DFT results

## rhombohedral CoPdSi4 (space group R-3m)
optB88-vdW results
remark: doubtful: it includes the strain energy of another functional's geometry
formation energy: -0.24 eV per atom

## Zn3Se2Te (space group I-4m2), +2% uniaxial strain along [100]
PBE0-1/3 results
calculated smallest direct gap: 3.132 eV
median energy of the optical transitions: 7.175 eV

## thortveitite-type In2Ge2O7 (space group C2/m), -1.2% biaxial strain in the (100) plane
GGA-PBEsol results
calculated band gap: 2.01 eV
expt.: unstrained In2Ge2O7 (C2/m): band gap = 4.43 eV

## tetragonal Nd2MnO4 (space group I4/mmm)
PBEsol+SOC results
magnetic moment: 1.29 μB per atom

## triclinic Cs2H2SSe (space group P-1)
WC results
volume: 30.7 Å³ per atom

## rhombohedral Sr3Sb2O8 (space group R-3m), biaxially strained by -1% in the (0001) plane
G0W0+BSE results
binding energy of the lowest direct exciton: 0.870 eV
refractive index at 589 nm with excitons: 1.862

## monoclinic SnSi3S8 (space group C2)
PBE0 results
calculated band gap: 4.28 eV

## Sc8Ru6CoRh (space group Cmmm)
GGA-PBEsol results
volume: 15.8 Å³ per atom

## titanite-type CaGe2O5 (space group C2/c), 16 GPa
r²SCAN results
onset of strong absorption (10 per μm): 5.701 eV
reflectance at 589 nm: 9.595 %
refractive index at 589 nm: 1.897
extinction coefficient at 589 nm: 0.000
refractive index at 193 nm: 2.225
extinction coefficient at 193 nm: 0.271

## tetragonal K2GeBr6 (space group I4/m)
HSE results
lattice constant a: 7.338 Å
lattice constant c: 10.88 Å
density: 3.574 g/cm³
mean distance to the nearest neighbour: 2.704 Å

## cubic SrP6 (space group Pm-3m)
PET-OMat-S (machine-learned potential) results
remark: without LO-TO splitting
highest zone-center phonon: 556 cm⁻¹

## Ir7Sn (space group Fm-3m), on the lattice of Pt7Sn
GGA-PBEsol results
density of states within about 0.2 eV of the Fermi level: 0.898 states/eV per atom
shear modulus (Hill average): 145.0 GPa
Young's modulus (Hill average): 363.6 GPa
elastic constant C11: 408.6 GPa
elastic constant C12: 165.6 GPa
elastic constant C44: 163.1 GPa